Crystal & Space group & Method & Result \\
\hline
orthorhombic Ca$_3$LaP$_2$N & Immm & r²SCAN shifted to the HSE06 gap & refractive index n$_a$ at 589 nm 3.36; n$_b$(589 nm) 3.09; refractive index at 589 nm for light polarized along c 2.91 \\
trigonal SmCrTeO$_6$ & P$\bar{3}$1c & r²SCAN+U shifted to the HSE06 gap & n$_o$(589 nm) 1.99; refractive index at 589 nm for light polarized along c 1.92 \\
K2Pb(SeO4)2 & R-3m & r²SCAN shifted to the HSE06 gap with spin–orbit coupling & n$_o$(589 nm) 1.83; refractive index at 589 nm for light polarized along c 1.84 \\
orthorhombic BaAgScTe$_2$Se & Cmcm & r²SCAN+rVV10 shifted to the HSE06 gap & refractive index n$_a$ at 589 nm 3.33; n$_b$(589 nm) 3.27; refractive index at 589 nm for light polarized along c 3.35 \\
ScAl3N4 & Cm & r²SCAN shifted to the HSE06 gap & 589 nm refractive index for polarization 26° off the c-axis 2.17; n$_b$(589 nm) 2.19; n(589 nm) at 55° from the a axis 2.22 \\
trigonal CsFe$_3$(SeO$_3$)$_2$F$_6$ & P$\bar{3}$m1 & r²SCAN+U shifted to the HSE06 gap & n$_o$(589 nm) 1.84; refractive index at 589 nm for light polarized along c 1.68 \\
monoclinic SrZrGe$_2$O$_7$ & C2 & r²SCAN shifted to the HSE06 gap & 589 nm refractive index for polarization 14° off the c-axis 1.80; n$_b$(589 nm) 1.82; n(589 nm) at 24° from the a axis 1.84 \\
trigonal NiHfTeO$_6$ & P$\bar{3}$1c & r²SCAN+U shifted to the HSE06 gap & n$_o$(589 nm) 2.07; refractive index at 589 nm for light polarized along c 1.95 \\
monoclinic RbGdSiSe$_4$ & P2$_1$ & r²SCAN+rVV10 shifted to the HSE06 gap & RI at 589 nm (close to the ab-plane normal) 2.33; n$_b$(589 nm) 2.42; n(589 nm) at 6° from the a axis 2.47 \\
orthorhombic BaMgGeS$_4$ & Fdd2 & r²SCAN+rVV10 shifted to the HSE06 gap & refractive index n$_a$ at 589 nm 2.19; n$_b$(589 nm) 2.16; refractive index at 589 nm for light polarized along c 2.23 \\
C6H6BFO2 & P21/c & r²SCAN+rVV10 shifted to the HSE06 gap & 589 nm refractive index for polarization 46° off the c-axis 1.62; n$_b$(589 nm) 1.77; n(589 nm) at 44° from the a axis 1.92 \\
NaBS2 & R-3c & r²SCAN shifted to the HSE06 gap & n$_o$(589 nm) 2.26; refractive index at 589 nm for light polarized along c 1.82 \\
monoclinic RbAuSiS$_3$ & C2/m & r²SCAN+rVV10 shifted to the HSE06 gap & n(589 nm) at 3° from the a axis 2.06; n$_b$(589 nm) 2.24; RI at 589 nm (close to the ab-plane normal) 2.35 \\
triclinic CrTcO$_4$Cl & P$\bar{1}$ & r²SCAN+U shifted to the HSE06 gap & 589 nm refractive index for polarization 27° off the c-axis 2.57; principal refractive index at 589 nm (6° from b) 2.82; n(589 nm) at 33° from the a axis 3.42 \\
monoclinic Tl$_3$PmY$_2$S$_6$ & C2/m & r²SCAN+rVV10 shifted to the HSE06 gap & refractive index n$_a$ at 589 nm 2.73; n$_b$(589 nm) 2.73; index of refraction at 589 nm for light polarized perpendicular to the ab-plane 2.82 \\
tetragonal Rb$_2$HfI$_2$Cl$_4$ & I4/mmm & r²SCAN shifted to the HSE06 gap with spin–orbit coupling & n$_o$(589 nm) 1.87; refractive index at 589 nm for light polarized along c 1.99 \\
tetragonal CsTl$_2$MnCl$_5$ & I4/mcm & r²SCAN+U+rVV10 shifted to the HSE06 gap & n$_o$(589 nm) 1.97; refractive index at 589 nm for light polarized along c 1.94 \\
monoclinic hafnium(IV) bromide & P2/c & r²SCAN+rVV10 shifted to the HSE06 gap & n(589 nm) at 33° from the a axis 2.05; n$_b$(589 nm) 2.08; 589 nm refractive index for polarization 52° off the c-axis 2.15 \\
trigonal Ba$_3$Ga$_2$SnO$_8$ & P$\bar{3}$m1 & r²SCAN shifted to the HSE06 gap & n$_o$(589 nm) 1.91; refractive index at 589 nm for light polarized along c 1.99 \\
tetragonal K$_7$O$_2$I$_2$Br & I4/mmm & r²SCAN+rVV10 shifted to the HSE06 gap & n$_o$(589 nm) 1.73; refractive index at 589 nm for light polarized along c 1.74 \\
trigonal Cs$_3$BaPb$_2$Cl$_9$ & P$\bar{3}$m1 & r²SCAN+rVV10 shifted to the HSE06 gap & n$_o$(589 nm) 1.80; refractive index at 589 nm for light polarized along c 1.81 \\
Li5PSe4F2 & Amm2 & r²SCAN shifted to the HSE06 gap & refractive index n$_a$ at 589 nm 2.36; n$_b$(589 nm) 2.23; refractive index at 589 nm for light polarized along c 2.21 \\
triclinic AgCrF$_6$ & P$\bar{1}$ & r²SCAN+U+rVV10 shifted to the HSE06 gap & principal refractive index at 589 nm (4° from b) 2.06; 589 nm refractive index for polarization 43° off the c-axis 2.14; n(589 nm) at 58° from the a axis 2.34 \\
Li3HoEr2Te6 & C2/m & r²SCAN+rVV10 shifted to the HSE06 gap & index of refraction at 589 nm for light polarized perpendicular to the ab-plane 2.94; refractive index n$_a$ at 589 nm 3.20; n$_b$(589 nm) 3.20 \\
monoclinic Ba$_4$FeNbO$_8$ & P2$_1$/c & r²SCAN+U shifted to the HSE06 gap & refractive index at 589 nm nearly normal to the bc plane 2.02; n$_b$(589 nm) 2.04; 589 nm refractive index for polarization 3° off the c-axis 2.05 \\
monoclinic RbSiH & P2$_1$/m & r²SCAN+rVV10 shifted to the HSE06 gap & n(589 nm) at 4° from the a axis 2.30; RI at 589 nm (close to the ab-plane normal) 2.89; n$_b$(589 nm) 4.23 \\
Y3Mg2Sb3O14 & R-3m & r²SCAN shifted to the HSE06 gap & n$_o$(589 nm) 1.91; refractive index at 589 nm for light polarized along c 1.93 \\
orthorhombic W$_2$O$_3$(PO$_4$)$_2$ & Pnnm & r²SCAN shifted to the HSE06 gap & refractive index n$_a$ at 589 nm 2.02; n$_b$(589 nm) 2.07; refractive index at 589 nm for light polarized along c 1.96 \\
MgV4O10 & Pm & r²SCAN+U shifted to the HSE06 gap & 589 nm refractive index for polarization 21° off the c-axis 2.29; principal refractive index at 589 nm (3° from b) 2.35; n(589 nm) at 19° from the a axis 2.59 \\
monoclinic Nd$_2$NF$_3$ & C2/m & r²SCAN shifted to the HSE06 gap & n(589 nm) at 33° from the a axis 1.93; 589 nm refractive index for polarization 43° off the c-axis 1.99; n$_b$(589 nm) 2.03 \\
monoclinic ErTmW$_2$N$_6$ & C2/c & r²SCAN shifted to the HSE06 gap & n(589 nm) at 26° from the a axis 2.65; n$_b$(589 nm) 2.68; 589 nm refractive index for polarization 47° off the c-axis 2.74 \\
triclinic C$_{30}$H$_{44}$P$_2$PtS$_2$ & P$\bar{1}$ & r²SCAN+rVV10 shifted to the HSE06 gap & principal refractive index at 589 nm (24° from b) 1.69; 589 nm refractive index for polarization 47° off the c-axis 1.80; n(589 nm) at 36° from the a axis 2.23 \\